At the r²SCAN+rVV10 with HSE06 band edges level, wolframite-type InNbO4 (010) grown on monoclinic Nb2O5 (111) shows a valence band offset ΔEv (positive if lower in Nb2O5) of -0.205 eV and a conduction band offset ΔEc (positive if lower in Nb2O5) of 0.557 eV.
According to DFT-HSE06, tetragonal ordered Mg0.5Hg0.5Se (I-42d, No. 122) has a calculated band gap of 1.6 eV.
At the r²SCAN+rVV10 with HSE06 band edges level, the monoclinic NbAs2 (10-1)/cubic CaTe (100) contact (remark: this method failed a lab check: a barrier's change between two metals on one substrate) shows a Schottky barrier to the conduction band of 1.65 eV and a Schottky barrier to the valence band of 0.376 eV.
According to r²SCAN+rVV10 with HSE06 band edges, the orthorhombic Ag3Sn (001)/monoclinic ScAl3N4 (010) [wurtzite (11-20)] contact (remark: this method failed a lab check: a barrier's change between two metals on one substrate) has a Schottky barrier to the conduction band of 2.43 eV and a Schottky barrier to the valence band of 2.61 eV.